DFT results

PBEsol+D3 run on rock-salt BaSe, (110)-oriented surface, 9.3 Å film (remark: doubtful: it includes the strain energy of another functional's geometry) finished: surface formation energy = 0.73 J m⁻²
LDA (VWN) run on Lu₂S₃ [R3̄c], (0001)-oriented surface, 12.0 Å film (remark: doubtful: it includes the strain energy of another functional's geometry) finished: surface formation energy = 0.36 J m⁻²